First-principles data

At the rev-vdW-DF2 level, Re on W's site beside O on Se's site in free-standing monolayer 2H-WSe2 (remark: not checked against measurements) shows a binding energy Eb for neutral pair from neutral constituents (isolated defects minus complex) of -0.16 eV.

At the rev-vdW-DF2 level, the H-adatom-decorated vanadium-on-Mo defect in unsupported monolayer MoS2 (2H phase) (remark: not checked against measurements) shows a binding energy Eb for neutral pair from neutral constituents (isolated defects minus complex) of 1.55 eV.